DFT results

Task: estimate the r2SCAN result for ordered Rb0.25K0.75Cl2 (No. 1) (remark: doubtful: it includes the strain energy of another functional's geometry).
Answer: formation energy -1.53 eV atom⁻¹

Q: What does SCAN give for Pt3RhAl4 intermetallic (No. 229)?
A: The formation energy is -1.22 eV atom⁻¹.

Task: estimate the HSE06 result for ScURe4 intermetallic (No. 186) (remark: doubtful: it includes the strain energy of another functional's geometry).
Answer: formation energy -0.21 eV atom⁻¹

Q: What does r2SCAN give for Si2GeN4 (No. 11) (remark: doubtful)?
A: The formation energy is -0.95 eV atom⁻¹.

Q: What does r2SCAN+SOC give for Nb2WSi3Ge3 (No. 5)?
A: The formation energy is -0.26 eV atom⁻¹.

Task: estimate the r2SCAN result for the hafnium niobium nitride Hf5NbN6 (No. 155).
Answer: formation energy -1.76 eV atom⁻¹

Task: estimate the PBEsol result for Zr5NbB4C (No. 12).
Answer: formation energy -0.53 eV atom⁻¹

Q: What does MS0 give for Hf5ZrP2As2 (No. 38) (remark: doubtful: it includes the strain energy of another functional's geometry)?
A: The formation energy is -0.83 eV atom⁻¹.

Task: estimate the r2SCAN result for ordered InP0.375Sb0.625 (No. 8).
Answer: formation energy -0.24 eV atom⁻¹

Q: What does r2SCAN+SOC give for the tantalum tungsten molybdenum carbide TaWMo2C4 (No. 156) (remark: doubtful: it includes the strain energy of another functional's geometry)?
A: The formation energy is -0.24 eV atom⁻¹.

Q: What does r2SCAN-L give for Pb3S2Te (No. 15) (remark: doubtful: it includes the strain energy of another functional's geometry)?
A: The formation energy is -0.60 eV atom⁻¹.

Q: What does PBEsol give for the titanium tantalum silicide TiTa2Si6 (No. 21)?
A: The formation energy is -0.63 eV atom⁻¹.

Q: What does rev-vdW-DF2 give for Ba2PtGa intermetallic (No. 160) (remark: doubtful: it includes the strain energy of another functional's geometry)?
A: The formation energy is -0.64 eV atom⁻¹.

Q: What does PET-OMat-S (machine-learned potential) give for ordered Mg0.5Zn0.5Te (No. 62)?
A: The formation energy is -0.59 eV atom⁻¹.

Q: What does MACE-MPA-0 (machine-learned potential) give for Fe2PdNi2 intermetallic (No. 127)?
A: The formation energy is 0.01 eV atom⁻¹.

Task: estimate the BLYP result for the cesium palladium platinum telluride Cs4PdPtTe4 (No. 12).
Answer: formation energy -0.98 eV atom⁻¹